Simulation summary

formula & space group & system & functional & remark & result \\
\hline
(110) Ti3TaCoAl5 surface & P4mm & t_film = 5.9 Å & EAM (force field) & - & surface energy 1.2 J m⁻² \\
La4MnOS6 & P63mc & neutral S vacancy (5-fold site), 24-atom cell & DD-RSH-CAM & not the ground state & theoretical E_gap (HOMO-LUMO) 0.919 eV; total magnetic moment per cell 10 μB; largest single-site spin moment (m_max) 4.654 μB \\
ilmenite-type MgGeO3 & R-3 & (10-11) surface, 8.2 Å film & GGA-PBEsol & - & electron affinity χ 3.5 eV \\
MnHgC4N4Se4 & P1 & P_Se center, 1 out of 8 & GGA-PBEsol & doubtful: it relaxed to a cell whose proportions differ from the given one's by over 8% & total magnetic moment per cell 9 μB; largest single-site spin moment (m_max) 3.833 μB \\
In3AlN2P2 & Amm2 & neutral V_P center, 32 atoms per supercell, pure elements as reference & GGA-PBEsol & - & formation energy 1.0 eV \\
Hf2Nb3TiC6 & C2/m & - & GGA-PBEsol & - & lowest q = 0 optical phonon frequency ν_opt (minus sign if imaginary) 132.7 1/cm \\
Ge8SiC & Imm2 & Sb substituting for Si, 1 in 5 & r2SCAN+rVV10 & - & density of electronic states g(E) within roughly 0.4 eV on either side of the Fermi level 0.106 states/eV per atom \\
TaRuAu & I4mm & Ni_Au center, 1 out of 9 & MACE-MPA-0+D3(BJ) (machine-learned potential) & - & ΔE_sub 0.3 eV \\
TiPdGe & P31m & Mn_Ti center, 1 out of 9 & GGA-PBEsol & - & ΔE_sub 1.8 eV \\
Ti6CN2 & P42/mnm & (001) surface, 18.2 Å film & r2SCAN+D3(BJ)-ATM & - & surface energy 3.2 J m⁻² \\
RbScTl2Cl6 & R3 & - & GGA-PBEsol & - & elastic tensor component C13 13.60 GPa; elastic tensor component C33 14.59 GPa; elastic tensor component C44 7.00 GPa; Poisson's ratio ν_H in the Hill approximation 0.381 \\
(110) PdAg2GaF6 surface & P-1 & t_film = 6.5 Å & HSE12s & - & density of electronic states g(E) within roughly 0.2 eV on either side of the Fermi level 0.289 states/eV per atom \\
Ag2AlAsS4 & P1 & neutral He_i center, 32-site supercell & r²SCAN & - & largest displacement of a host atom 1.304 angstrom \\
Ti2TaMo3 & - & film with its surfaces parallel to the (110) planes, t ≈ 9 Å, outermost Ti atoms replaced with W & HISS & - & electron work function 4.9 eV \\
AuSb & R-3m & Bi_Sb center, 1 out of 14 & GGA-PBEsol & - & ΔE_sub 0.1 eV \\
In5Al3N8 & Pm & - & HSE & - & theoretical widest gap in the density of states around E_F 1.917 eV; theoretical E_gap (HOMO-LUMO) 1.917 eV \\
ZnP2O4H4 & Pmma & neutral P_i center, 44-site supercell & r2SCAN+D3(BJ) & doubtful & largest single-site spin moment (m_max) 0.129 μB \\
Ga2Ti2O7 & P2_1/c & Al_Ga center, 1 out of 8 & MACE-MPA-0 (machine-learned potential) & - & ΔE_sub -2.8 eV \\
Co3Ni4Al7 & Pm & neutral Co_Ni center (site 1 of 4), 28-site supercell & HSE & doubtful: the cells may be in different spin or electronic states, so their differences needn't come from the stated change & density of electronic states g(E) within roughly 0.4 eV on either side of the Fermi level 0.219 states/eV per atom \\
Hf6Zn5CoN2 & Cm & two solute atoms near each other & LDA & doubtful: the average over energy may be far from the value at the Fermi level itself, and can even change the other way & density of electronic states g(E) within roughly 0.4 eV on either side of the Fermi level 0.597 states/eV per atom \\
Mo2Ru4CuAl & R-3m & - & HSE12 & - & density of electronic states g(E) within roughly 0.4 eV on either side of the Fermi level 0.092 states/eV per atom \\
Cs2RuF2I4 & I4/mmm & - & r²SCAN & - & mean atomic volume 40 Å³/atom \\
(100) Sr2CdPAs surface & Cmc2_1 & t_film = 8.7 Å & HISS+SOC & - & VBM depth below vacuum 4.0 eV \\
FeCo2Pt & P4/mmm & - & PET-OMat-S (machine-learned potential) & - & elastic tensor component C44 131.5 GPa; Poisson's ratio ν_H in the Hill approximation 0.236 \\